## TaInSe2 (P-6m2)
r²SCAN+rVV10 results
volumetric mass density: 8.05 g/cc
energy above the convex hull of competing phases: -17 meV atom⁻¹
cohesive energy of the solid: 4.81 eV per atom
N(E_F): 0.36 per eV per atom

## BaAg2SiSe4 (I-42m)
r²SCAN+rVV10 results
theoretical smallest direct band-gap energy E_g,dir: 1.32 eV

## Sm3BeAlO7 (P63)
r2SCAN meta-GGA results
bulk modulus B_0: 127 GPa

## Sr5Ge3(112) surface (P4/ncc)
r2SCAN meta-GGA results
r²SCAN adsorption energy E_ads of molecularly adsorbed CH4: -0.15 eV

## Bi2Ti2CsO (P4/mmm)
r²SCAN+rVV10 results
volumetric mass density: 7.08 g/cc
energy above the convex hull of competing phases: -14 meV atom⁻¹
cohesive energy of the solid: 4.36 eV per atom
N(E_F): 0.32 per eV per atom

## TiSi6B4H16F24 (C2), neutral point defect Vac(B)
r²SCAN+rVV10 results
total magnetic moment change ΔM upon vacancy formation: 1 Bohr magnetons

## Ru2Ni8PrLa (Pmmm)
r2SCAN meta-GGA results
average volume per atom: 14.8 Å³/atom

## InNb4Ta4Se3 (P4mm)
optB88-vdW results
magnetic moment per atom: 0.00 μ_B/atom

## MgSr2N2 (I4/m)
r²SCAN+rVV10, with faces that a learned potential relaxed and DFT didn't results
nanoparticle formation energy ΔE_f at a size of 5 nm, using slab models relaxed only with a machine-learned interatomic potential: -0.617 eV per atom

## gallium germanium telluride (GaGeTe) (R-3m)
r²SCAN+D4 results
magnetic moment per atom: 0.00 μ_B/atom

## SnCdLi2S4 (C2)
r²SCAN+rVV10 results
bulk modulus B_0: 26 GPa

## Si9O17Te (P21)
r2SCAN meta-GGA results
E_f: -2.83 eV per atom

## β-zirconium diantimonide
r2SCAN meta-GGA results
E_f: -0.63 eV per atom

## Li11P4O16 (P21/m)
r2SCAN meta-GGA results
remark: the magnetic order is undecided
maximum local moment m_max: 0.35 Bohr magnetons
J_s: 0.04 T
energy change from FM to the most stable non-FM ordering: 0.0 meV per magnetic atom

## NaLiRh5CuAu4In20 (Cm)
r2SCAN meta-GGA results
E_f: -0.34 eV per atom

## V15Ti9O56 (R3)
r²SCAN+U results
average volume per atom: 15.8 Å³/atom

## NbO(PO4) (Pna21)
HSE06 hybrid DFT results
theoretical VBM–CBM gap: 3.89 eV

## Pd5B2 (P-3m1), (01-11) surface
r2SCAN meta-GGA results
work function: 4.93 eV

## Mg5Zn7O12 (Pm)
DD-r²SCANH with spin-orbit coupling results
theoretical VBM–CBM gap: 5.01 eV

## Sr5NiPd2Zn2 (Pnma)
r2SCAN meta-GGA results
volumetric mass density: 4.89 g/cc
cohesive energy of the solid: 2.83 eV per atom
N(E_F): 0.53 per eV per atom

## TaCu2RbTe4 (Ama2)
r²SCAN+rVV10 results
magnetic moment per atom: 0.00 μ_B/atom

## PdIr3Si2(111) surface (P-4m2)
r2SCAN meta-GGA results
work function: 5.15 eV

## NiCu47Ge6 (Pm)
DFT (PBEsol) results
modulus of elasticity in shear: 48 GPa
Young's modulus E: 131 GPa

## bismuth oxide (Bi2O3) (Fd-3m), point defect F(O)
derived from HSE06, and from the study of a defect (r²SCAN+rVV10, against HSE06's band edges) results
formation energy of the ionized donor at the CBM: 1.65 eV

## Rb2Si4O9 (P63/m), gap: G0W0, wavelength: 193, thickness: 500
r2SCAN meta-GGA results
theoretical Kane energy E_P of the lowest direct interband transition: 0.00 eV

## Zn2PCl (I-42d)
HSEsol results
theoretical smallest direct band-gap energy E_g,dir: 2.96 eV
volumetric mass density: 3.80 g/cc
energy above the convex hull of competing phases: 33 meV atom⁻¹

## B2CN2 (P3m1)
r2SCAN meta-GGA results
E_f: -0.98 eV per atom

## Sn6InBiTe8 (Immm)
r2SCAN meta-GGA results
E_f: -0.26 eV per atom

## Pt2Rh5 (R-3m)
r2SCAN meta-GGA results
volumetric mass density: 15.12 g/cc
energy above the convex hull of competing phases: 21 meV atom⁻¹
cohesive energy of the solid: 5.51 eV per atom
N(E_F): 1.39 per eV per atom

## Sn3HfO8 (P2/c)
r2SCAN meta-GGA results
modulus of elasticity in shear: 90 GPa
Young's modulus E: 235 GPa

## Ti3WC4 (P63mc)
r2SCAN meta-GGA results
modulus of elasticity in shear: 215 GPa
Young's modulus E: 521 GPa

## Fr5SbTe4 (Cm)
r²SCAN+D4 results
E_f: -0.85 eV per atom